Calculated properties

With HSE06 on r²SCAN geometries, we obtain for an O atom (bonded to 2 In and 1 Ga; to 2 In, 1 Ga and 1 Zn without the defect; 2.91 Å from the defect) at an O vacancy holding one H (charge -1; as H on metal; the missing O was bonded to 1 Ga and 2 Zn; nearest metals Ga at 1.8 Å, Zn at 2.1 Å, Zn at 2.6 Å, In at 2.9 Å and Ga at 3.1 Å) in amorphous InGaZnO₄ with a low mass density of 5.53 g cm⁻³ (remark: such values missed their lab check; a learned potential made the glass; the structure isn't a minimum in HSE06; it may ionize in a larger cell; metals trap two of the electrons, and in HSE06 such forms are almost never as stable as charge +1; includes a lasting rearrangement of the glass) a quadrupole coupling C_Q of ¹⁷O of 5.45 MHz.